DFT results

Formula & Space group & Case & Method & Heat of formation [eV per atom] & experiment \\
\hline
rhombohedral HoIn$_{3}$Te$_{4}$ & R$\bar{3}$m & - & r²SCAN & -0.7 & - \\
BiZnF6 & R-3 & - & r2SCAN+rVV10 & -2.3 & - \\
rhombohedral BiLi$_{7}$O$_{6}$ & R3 & - & r²SCAN & -1.8 & - \\
orthorhombic TcTi$_{3}$ & Immm & - & r²SCAN & -0.3 & - \\
cubic H$_{3}$IrNa & Pm$\bar{3}$m & - & GGA-PBEsol & -0.2 & - \\
β-tin-type indium antimonide & I$\bar{4}$m2 & - & r2SCAN+rVV10 & 0.0 & InSb (cubic, F-43m): formation enthalpy -30.5 kJ/mol (298 K) \\
triclinic Cl$_{6}$I$_{2}$Sn & P$\bar{1}$ & - & r2SCAN+rVV10 & -0.7 & - \\
orthorhombic KNa$_{4}$Sb$_{4}$ & Immm & - & r2SCAN+rVV10 & -0.4 & - \\
orthorhombic CuPt$_{7}$Sc$_{4}$Zr$_{4}$ & Cmmm & spin polarisation off & r²SCAN & -1.0 & - \\
hexagonal B$_{2}$La & P6/mmm & - & GGA-PBEsol & -0.3 & - \\
tetragonal La$_{3}$Sb$_{2}$Zr & P$\bar{4}$m2 & - & r²SCAN & -0.9 & - \\
monoclinic Li$_{2}$O$_{3}$Th & C2/c & - & r²SCAN & -2.9 & - \\